| Crystal | Case | Method | Remark | Result |
|---|---|---|---|---|
| an isolated pair of neutral Se and Ta atoms | lowest electronic state found, classical scattering by the repulsive part of the potential, by centre-of-mass energy | scalar-relativistic r2SCAN | not checked against measurements | diffusion cross-section Q⁽¹⁾ at E = 100 eV 4.78 Å²; diffusion cross-section Q⁽¹⁾ at E = 300 eV 3.05 Å²; diffusion cross-section Q⁽¹⁾ at E = 1000 eV 1.71 Å²; diffusion cross-section Q⁽¹⁾ at E = 3000 eV 0.961 Å² |
| sodium–bismuth neutral-atom pair in isolation | CM-frame energies, classical scattering off the repulsive wall of the lowest electronic state found | scalar-relativistic MP2 | not checked against measurements | diffusion cross-section Q⁽¹⁾ at E = 100 eV 4.00 Å² |